- Zr6AuGa (Pm-3), Al substituting for Ga, 1 in 4: r2SCAN+SOC density of states N(E) averaged over approximately E_F ± 0.4 eV 0.866 states/eV per atom
- Mo₂C (P3̄1m), Co_Mo defect, site fraction 1/18: r2SCAN+rVV10 density of states N(E) averaged over approximately E_F ± 0.4 eV 0.619 states/eV per atom
- SrSn₂O₃ (Cmcm): SCAN electron band mass 0.17 m0
- Sc₂RuZn₄ (P4/nmm), Cu_Zn defect, site fraction 1/16: BEEF-vdW (remark: doubtful: it includes the strain energy of another functional's geometry) substitution energy 0.3 eV